DFT results

Q: What does PBEsol give for the (100) surface of tetragonal intermetallic V8Ni in No. 139 (8.7 Å film) (remark: doubtful: the cells may be in different spin or electronic states, so their differences needn't come from the stated change)?
A: The γ_surf is 3.25 J/m².

Task: estimate the SOGGA result for the (10-10) surface of trigonal barium nickel fluoride (Ba2NiF6) in No. 164 (9.9 Å film).
Answer: total magnetic moment per atom 0.22 μ_B/atom

Q: What does r2SCAN give for the (11-20) surface of trigonal intermetallic InAuCuBi in No. 156 (8.7 Å film)?
A: The work function is 4.42 eV.

Task: estimate the LDA result for Sr2CuNiGeSi in Pmm2.
Answer: density of states within about 0.4 eV of the Fermi energy 0.581 states/eV per atom